Computed values

According to G0W0@r2SCAN, Rb₃PO₂S₂ (Pnma) (gap: G0W0) has a calculated G0W0 direct quasiparticle gap of 5.95 eV.